Q: What does DFT-r2SCAN give for Cu2Au7 (P-31m)?
A: The E$_{form}$ is -0.01 eV per atom.

Task: estimate the mBEEF result for Ti2CF2 (P-3m1) (remark: doubtful: it includes the strain energy of another functional's geometry).
Answer: E$_{form}$ -2.34 eV per atom

Task: estimate the GAM result for hexagonal Yb-Hg compound YbHg$_2$ (P6/mmm, No. 191) (remark: doubtful: it includes the strain energy of another functional's geometry).
Answer: E$_{form}$ -0.03 eV per atom

Task: estimate the DFT-r2SCAN result for monoclinic ordered Hg$_{0.8}$Mg$_{0.1}$Cd$_{0.1}$Se$_{0.8}$Te$_{0.2}$ (C2, No. 5).
Answer: E$_{form}$ -0.37 eV per atom